First-principles data

the aqueous oxidation of the Ge-Si bond of Ge(OSiH3)(SiH3)2-SiH3 (a cluster model of SiGe under its native oxide) by H2O2, 3 further explicit waters, etchant at 1 mol/L, multistep oxidation by ωB97M-V/SMD//B3LYP-D4 (remark: this method missed its lab check; no saddle was found, so a constrained structure stands in for it) -> electronic energy of TS2 (Ge-Si bond cleavage) relative to the separated reactants 21.2 kJ mol⁻¹
Ge–Si oxidation reaction between HO2⁻ and the GeH(GeH3)(SiH3)–SiH3 molecular cluster model of SiGe in aqueous solution, explicit solvation by 3 extra waters, 1 molar etchant, oxidation in more than one elementary step by ωB97M-V/SMD//B3LYP-D4 (remark: this method missed its lab check; no saddle was found, so a constrained structure stands in for it) -> electronic energy of TS2 (Ge-Si bond cleavage) relative to the separated reactants -36.8 kJ mol⁻¹
reaction of the SiGe model cluster SiH2(GeH3)-GeH3 with OH⁻ and N(CH3)4⁺ in water that breaks the Si–Ge bond, with 3 extra water molecules treated explicitly, 1 mol L⁻¹ preassembled etchant, via an associative pathway by ωB97M-V/SMD//B3LYP-D4 (remark: this method missed its lab check; no saddle was found, so a constrained structure stands in for it) -> electronic energy of TS2 (Si-Ge bond cleavage) relative to the separated reactants -34.6 kJ mol⁻¹
aqueous cleavage of the Ge-F bond of [GeF5-F]²⁻ by water (helped by HF), microsolvated by 3 additional H2O, c(etchant) = 1 mol/L, dissociative path by ωB97M-V/SMD//B3LYP-D4 (remark: this method missed its lab check; no saddle was found, so a constrained structure stands in for it; continuum solvation is poor at so high a charge) -> electronic energy of TS2 (Ge–O bond formation) relative to separated reactants 31.0 kJ mol⁻¹
attack of HF in water that breaks the Si-Si bond of Si(SiH3)(SnH3)(OH)-SiH3 (a model cluster for SiGeSn), 1 M etchant, 3 more waters treated explicitly, associative channel by ωB97M-V/SMD//B3LYP-D4 (remark: this method missed its lab check; a structure keeps a stray imaginary mode) -> electronic energy of the second transition state relative to the separated reactants (Si-Si breaks and 2 H transfers) 39.4 kJ/mol
Ge-H bond oxidation by aqueous HO2⁻ (SiGe cluster model Ge(SiH3)2F-H), explicit solvation by 3 extra waters, 1 molar etchant, oxidation in more than one elementary step by ωB97M-V/SMD//B3LYP-D4 (remark: this method missed its lab check; probably too high, as this functional overestimates saddles with a long O-O bond) -> electronic energy of the second transition state relative to the separated reactants (Ge-O forms, H-O forms, Ge-H breaks, O-O breaks and H transfer) 46.4 kJ/mol